According to PBEsol ΔSCF on r²SCAN+rVV10 geometries, a surface W atom (bonded to 10 W, and to Ga and C of the adsorbate; 0.1 Å above the adsorbate-free surface's top heavy atom) beside reacted GaEt3 (split into C4H10Ga (on W) and C2H5 (on W)) on bare W(110) surface (adsorbed at a surface density of 0.88 × 10¹⁴ per cm²) (remark: its lab check passed, but had no case like this; other products may be lower) has a core-level W 4f7/2 binding energy (from the Fermi level, calibrated to one measured line) of 31.35 eV and a core-level W 4f7/2 binding-energy shift (relative to the substrate's own line) of -0.04 eV.